DFT results

reduced-density amorphous InGaZnO4 (ρ = 5.24 g cm⁻³), Ga atom (bonded to 5 O; 3.05 Å from the defect) at interstitial H (charge -1; as a hydroxyl; nearest metals Ga at 2.4 Å, Zn at 2.8 Å, In at 2.9 Å, Ga at 3.0 Å and Ga at 3.2 Å) | HSE06 on r2SCAN geometries (remark: such values missed their lab check; a learned potential made the glass; it may ionize in a larger cell; metals trap two of the electrons, and in HSE06 such forms are almost never as stable as charge +1; includes a lasting rearrangement of the glass; the sign means little, as η is near 1) | ⁷¹Ga C_Q -15.8 MHz